Formula; System; Theory; Remark; k_iz (Maxwellian, T_e = 2 eV) [m³/s]; k_iz (Maxwellian, T_e = 3 eV) [m³/s]; k_iz (Maxwellian, T_e = 5 eV) [m³/s]; k_iz (Maxwellian, T_e = 10 eV) [m³/s]
gaseous WSF2; name: difluorosulfidotungsten; binary-encounter-Bethe (BEB) theory on Hartree-Fock orbitals with an ωB97M-V threshold; "not checked against measurements; Hartree-Fock's electronic state may differ from DFT's"; 3.4e-16; 2.4e-15; 1.4e-14; 6.9e-14
gaseous C2F5I; name: pentafluoroiodoethane; binary-encounter-Bethe (BEB) theory on Hartree-Fock orbitals with an ωB97M-V threshold; not checked against measurements; 2.6e-16; 2e-15; 1.3e-14; 6.7e-14
gaseous MoCl3(NH2); name: amidotrichloromolybdenum; binary-encounter-Bethe (BEB) theory on Hartree-Fock orbitals with an ωB97M-V threshold; "not checked against measurements; Hartree-Fock's electronic state may differ from DFT's"; 3e-16; 2.6e-15; 1.9e-14; 1e-13
gaseous Sb(SiMe3)3; name: tris(trimethylsilyl)antimony; binary-encounter-Bethe (BEB) theory on Hartree-Fock orbitals with an ωB97M-V threshold; not checked against measurements; 1.9e-15; 1.2e-14; 6.5e-14; 3.1e-13
gaseous GeFCl2; name: dichlorofluorogermyl radical; binary-encounter-Bethe (BEB) theory on Hartree-Fock orbitals with an ωB97M-V threshold; not checked against measurements; 1.3e-16; 1.3e-15; 1e-14; 5.9e-14
gaseous GaMe2(NH2); name: amidodimethylgallium; binary-encounter-Bethe (BEB) theory on Hartree-Fock orbitals with an ωB97M-V threshold; not checked against measurements; 3e-16; 2.3e-15; 1.5e-14; 7.9e-14
gaseous NbF4Cl; name: chlorotetrafluoroniobium; binary-encounter-Bethe (BEB) theory on Hartree-Fock orbitals with an ωB97M-V threshold; "not checked against measurements; Hartree-Fock's electronic state may differ from DFT's"; 3.2e-17; 4.7e-16; 5.1e-15; 4e-14
gaseous Ni(CO)2(N2); name: dicarbonyl(dinitrogen)nickel; binary-encounter-Bethe (BEB) theory on Hartree-Fock orbitals with an ωB97M-V threshold; "not checked against measurements; its ionization threshold is unsure; Hartree-Fock's electronic state may differ from DFT's"; 2.2e-16; 1.5e-15; 9.3e-15; 5.4e-14
gaseous WCl5(OH); name: pentachloro(hydroxo)tungsten; binary-encounter-Bethe (BEB) theory on Hartree-Fock orbitals with an ωB97M-V threshold; "not checked against measurements; Hartree-Fock's electronic state may differ from DFT's"; 2.4e-16; 2.7e-15; 2.1e-14; 1.3e-13
gaseous TaF2(OH); name: difluoro(hydroxo)tantalum; binary-encounter-Bethe (BEB) theory on Hartree-Fock orbitals with an ωB97M-V threshold; "not checked against measurements; Hartree-Fock's electronic state may differ from DFT's"; 6e-16; 3e-15; 1.3e-14; 5.6e-14
gaseous MgBr(OH); name: bromo(hydroxo)magnesium; binary-encounter-Bethe (BEB) theory on Hartree-Fock orbitals with an ωB97M-V threshold; not checked against measurements; 2.7e-16; 2.3e-15; 1.4e-14; 6.8e-14
gaseous SF5Br; name: bromopentafluorosulfur; binary-encounter-Bethe (BEB) theory on Hartree-Fock orbitals with an ωB97M-V threshold; not checked against measurements; 1e-16; 1e-15; 7.9e-15; 5e-14
gaseous NCO; name: the neutral radical of the isocyanato ligand; binary-encounter-Bethe (BEB) theory on Hartree-Fock orbitals with an ωB97M-V threshold; not checked against measurements; 2.1e-17; 2.7e-16; 2.6e-15; 1.8e-14
gaseous PMe2(NHtBu); name: (tert-butylamino)dimethylphosphine; binary-encounter-Bethe (BEB) theory on Hartree-Fock orbitals with an ωB97M-V threshold; not checked against measurements; 6.4e-16; 4.6e-15; 2.8e-14; 1.5e-13
gaseous SnMe2Br; name: bromodimethyltin; binary-encounter-Bethe (BEB) theory on Hartree-Fock orbitals with an ωB97M-V threshold; not checked against measurements; 6.6e-16; 4.4e-15; 2.5e-14; 1.1e-13
gaseous SiMe(OSiH3); name: methyl(siloxo)silicon; binary-encounter-Bethe (BEB) theory on Hartree-Fock orbitals with an ωB97M-V threshold; not checked against measurements; 4.9e-16; 3.1e-15; 1.8e-14; 8.5e-14
gaseous AlMe(CF3); name: methyl(trifluoromethyl)aluminium; binary-encounter-Bethe (BEB) theory on Hartree-Fock orbitals with an ωB97M-V threshold; not checked against measurements; 3.6e-16; 2.2e-15; 1.2e-14; 6.1e-14
gaseous MoF5(NHtBu); name: (tert-butylamido)pentafluoromolybdenum; binary-encounter-Bethe (BEB) theory on Hartree-Fock orbitals with an ωB97M-V threshold; "not checked against measurements; Hartree-Fock's electronic state may differ from DFT's"; 1.1e-16; 1.3e-15; 1.2e-14; 8.8e-14
gaseous AlMe(NEtMe); name: (ethylmethylamido)(methyl)aluminium; binary-encounter-Bethe (BEB) theory on Hartree-Fock orbitals with an ωB97M-V threshold; not checked against measurements; 9.9e-16; 5.4e-15; 2.7e-14; 1.3e-13
gaseous Zn(NCO)2; name: bis(isocyanato)zinc; binary-encounter-Bethe (BEB) theory on Hartree-Fock orbitals with an ωB97M-V threshold; not checked against measurements; 1.3e-16; 1.3e-15; 9.4e-15; 5.7e-14
gaseous AuO; name: gold monoxide; binary-encounter-Bethe (BEB) theory on Hartree-Fock orbitals with an ωB97M-V threshold; "not checked against measurements; Hartree-Fock's electronic state may differ from DFT's"; 1.4e-16; 1.2e-15; 8.5e-15; 4.6e-14
gaseous SbEt2; name: diethylantimony; binary-encounter-Bethe (BEB) theory on Hartree-Fock orbitals with an ωB97M-V threshold; not checked against measurements; 9.9e-16; 5.7e-15; 2.9e-14; 1.3e-13
gaseous AlMe2(OEt); name: ethoxodimethylaluminium; binary-encounter-Bethe (BEB) theory on Hartree-Fock orbitals with an ωB97M-V threshold; not checked against measurements; 2.7e-16; 2.5e-15; 1.8e-14; 1e-13
gaseous CrOBr3; name: tribromooxochromium; binary-encounter-Bethe (BEB) theory on Hartree-Fock orbitals with an ωB97M-V threshold; "not checked against measurements; its ionization threshold is unsure; Hartree-Fock's electronic state may differ from DFT's"; 3e-16; 2.8e-15; 2e-14; 1e-13
gaseous TeH(CF3); name: hydrido(trifluoromethyl)tellurium; binary-encounter-Bethe (BEB) theory on Hartree-Fock orbitals with an ωB97M-V threshold; not checked against measurements; 3e-16; 2.1e-15; 1.2e-14; 5.8e-14
gaseous Co(SiCl3)(CO)3; name: tricarbonyl(trichlorosilyl)cobalt; binary-encounter-Bethe (BEB) theory on Hartree-Fock orbitals with an ωB97M-V threshold; "not checked against measurements; its ionization threshold is unsure; Hartree-Fock's electronic state may differ from DFT's"; 4.9e-16; 3.4e-15; 2.2e-14; 1.2e-13
gaseous RuF4; name: ruthenium tetrafluoride; binary-encounter-Bethe (BEB) theory on Hartree-Fock orbitals with an ωB97M-V threshold; "not checked against measurements; Hartree-Fock's electronic state may differ from DFT's"; 2.3e-17; 3.3e-16; 3.6e-15; 2.9e-14
gaseous TaMeCl; name: chloro(methyl)tantalum; binary-encounter-Bethe (BEB) theory on Hartree-Fock orbitals with an ωB97M-V threshold; "not checked against measurements; Hartree-Fock's electronic state may differ from DFT's; a ground state's spin is unsure"; 7.1e-16; 4.3e-15; 2.2e-14; 9.7e-14
gaseous TiBr4; name: titanium tetrabromide; binary-encounter-Bethe (BEB) theory on Hartree-Fock orbitals with an ωB97M-V threshold; "not checked against measurements; Hartree-Fock's electronic state may differ from DFT's"; 4.4e-16; 4e-15; 2.7e-14; 1.4e-13
gaseous TiFCl2; name: dichlorofluorotitanium; binary-encounter-Bethe (BEB) theory on Hartree-Fock orbitals with an ωB97M-V threshold; "not checked against measurements; Hartree-Fock's electronic state may differ from DFT's"; 2.4e-16; 2e-15; 1.3e-14; 7e-14
gaseous Ge(NMe2)4; name: tetrakis(dimethylamino)germane; binary-encounter-Bethe (BEB) theory on Hartree-Fock orbitals with an ωB97M-V threshold; not checked against measurements; 1.3e-15; 7.8e-15; 4.5e-14; 2.3e-13
gaseous Sn(OtBu); name: (tert-butoxo)tin; binary-encounter-Bethe (BEB) theory on Hartree-Fock orbitals with an ωB97M-V threshold; not checked against measurements; 1.3e-15; 6.3e-15; 2.9e-14; 1.3e-13